{"formula": "CoMo5Nb6", "sg": "Immm", "xc": "PET-OMat-S (machine-learned potential)", "formation energy [eV/atom]": -0.1}